Calculated properties

compound  space group  case  method  remark  result
HgPb2Sn3Te5Se  No. 8  -  PET-MAD-S 1.6 (machine-learned potential)  -  modulus of rigidity (Hill average) 16.95 GPa; Young's modulus (Voigt–Reuss–Hill average) 43.98 GPa; Poisson's ratio from the Hill-averaged bulk and shear moduli 0.297; polycrystalline P-wave velocity 2.843 km s⁻¹; transverse acoustic velocity vT in polycrystalline form 1.527 km s⁻¹; ΘD (elastic) 159.7 K
C4H4N8  No. 14  -  DD-RSH-CAM  -  calculated energy gap 4.77 eV
CdZn7O8  No. 156  +2% biaxial (11-20) strain at constant perpendicular cell length  MACE-MPA-0 (machine-learned potential)  -  energy difference ΔE with respect to the unstrained lattice 8.398 meV per atom; half-trace of the in-plane stress tensor (compression negative) 4.994 GPa
Pt3C  No. 182  -  PET-OMat-S (machine-learned potential)  -  min. optical phonon freq. at Γ (imag. as negative) 74.02 1/cm
Hf6VCrMn8  No. 139  -  GGA-PBEsol  doubtful  ρ_calc 11.82 g/cm³; average distance from each atom to its closest neighbor 2.607 Å; lattice constant a 4.297 Å; unit-cell edge length c 24.56 Å; mean radius of the first coordination shell around the hafnium site 2.804 Å
ScSi2  Cmcm  -  GGA-PBEsol  -  ΘD (elastic) 630.0 K
Pb2SnS2Te  No. 164  -  TPSSh  -  calculated energy gap 0.59 eV
Cd2Hg2Te3S  No. 1  -  r2SCAN+D3(BJ)  doubtful: the gap is so narrow that the bands may be inverted  hole conductivity effective mass (directional harmonic mean) 0.085 m_e